crystal & symmetry & case & functional & workfunction [eV] \\
\hline
Au$_{2}$Ga$_{2}$HfLa (11$\bar{2}$0) & P$\bar{6}$m2 & 8.9 Å thick film & SG4 & 4.1 \\
Ag$_{3}$La$_{4}$Pd (110) & P4/mmm & 13.2 Å thick film & AM05 & 2.0 \\
FeGaZr$_{4}$ (110) & P4/mcc & 9.1 Å thick film & DFT-PBEsol & 3.2 \\
ZrReS4 & C2/m & sheet, 3 layers & DFT-r2SCAN & 5.9 \\